Calculated properties

r²SCAN run on RuSb in Pnma finished: absorption of a small sphere in water (400 to 700 nm) = 12 μm²/μm³, absorption of a small sphere in water (700 to 1350 nm) = 6.2 μm²/μm³
r²SCAN run on ordered SnAs0.5P0.5 in Amm2 finished: nearest neighbours (Sn–P) = 2.61 Å, nearest neighbours (Sn–As) = 2.70 Å
r²SCAN run on Sc6SnSe5 in C2/m finished: formation energy = -1.62 eV per atom
r²SCAN run on SrMg9Ag2 intermetallic in I4_1/amd finished: permittivity at 633 nm (ε1) = -19, permittivity at 633 nm (ε2) = 15
HSE06 run on Tl2Mn(SO4)2·6H2O in P2_1/c finished: sizes of the largest moments within atomic spheres (Mn) = 4.28 μB
r²SCAN run on CrAu8 intermetallic in I4/mmm finished: states at the Fermi level = 0.29 per eV per atom
r²SCAN run on Gd3Sc5O12 (gadolinium scandium oxide) in Ia-3d finished: field gradient Vzz (Gd) = 8.30 ×10²¹ V/m², field gradient's asymmetry (Gd) = 0.07, quadrupole coupling size (Gd) = 255 MHz, highest NQR line (Gd) = 127 MHz, field gradient Vzz (O) = -1.73 ×10²¹ V/m², field gradient's asymmetry (O) = 0.65
r²SCAN run on ordered BaPd3As0.5P0.5 in R-3m finished: reflectance (450 nm) = 44 %, reflectance (550 nm) = 44 %, reflectance (633 nm) = 47 %, reflectance (650 nm) = 47 %
r²SCAN run on Rh4AgGa5 in P4/mmm finished: nearest neighbours (Rh–Ga) = 2.60 Å, nearest neighbours (Ag–Ga) = 2.83 Å
r²SCAN run on strontium hexaaluminate in P6_3mc finished: electrons per atom (filled shells, Al 3p) = 0.7, band centre from the valence band top (filled shells, Al 3p) = -4.28 eV, electrons per atom (filled shells, O 2p) = 5.2, band centre from the valence band top (filled shells, O 2p) = -3.09 eV
r²SCAN run on LaAg2F6 (lanthanum silver fluoride) in C2/m finished: mean spins with what they induce (Ag) = 0.50 μB
r²SCAN run on ScHf3 intermetallic in Pmm2 finished: mean interband ε2 from 800 to 2500 nm = 33
r²SCAN run on Pt2Al in Pmma finished: plasma frequency = 1.91 eV, rms Fermi velocity = 3.46 ×10⁵ m/s, resistivity times mean free path = 50.2 ×10⁻¹⁶ Ω m², lowest plasma frequency = 1.67 eV, highest plasma frequency = 2.10 eV, resistivity times mean free path along best axis = 40.6 ×10⁻¹⁶ Ω m²
r2SCAN+U run on La2ZnMnO6 (lanthanum zinc manganese oxide) in R-3 finished: net magnetic moment = 0.00 μB per atom
r2SCAN+rVV10 run on C8H7CuF3N4O4S in Cc finished: quadrupole coupling size (S) = 3.32 MHz, highest NQR line (S) = 1.74 MHz
r²SCAN run on CaY2F8 in Fmm2 finished: volume = 14.6 Å³ per atom